Compound & Method & Hirshfeld atomic charge of tungsten in product 1 [e] & Length of the newly formed Si–Cl bond in the second product [Å] & Mayer bond order between the newly bonded Si and Cl atoms in the second product & Hirshfeld (stockholder) charge on the second product's Si atom [e] \\
\hline
the gas-phase abstraction WO2Cl2 + SiCl3 → WO2Cl + SiCl4 & ωB97X-D3(BJ) & 0.77 & 2.02 & 1.25 & 0.34 \\